Simulation summary

r²SCAN run on ScMgRuH6 in F-43m finished: rigidity modulus = 30 GPa, Young's modulus E = 80 GPa
r2SCAN+rVV10 run on Cd2Se3S in P21 finished: rigidity modulus = 23 GPa, Young's modulus E = 62 GPa
r²SCAN run on Ba2Sn in Fm-3m finished: ΔEf = -0.7 eV/atom
r²SCAN run on SrHf2N3 in Immm finished: polarization contrast in reflectance at 633 nm = 29 points, avg. imaginary dielectric constant from band-to-band transitions (800–2500 nm) = 4.6, ⟨σ_abs⟩/V over the 700–1350 nm band for a small sphere in H₂O = 30.4 μm² per μm³, ⟨σ_abs⟩/V over the 400–700 nm band for a small sphere in H₂O = 10.0 μm² per μm³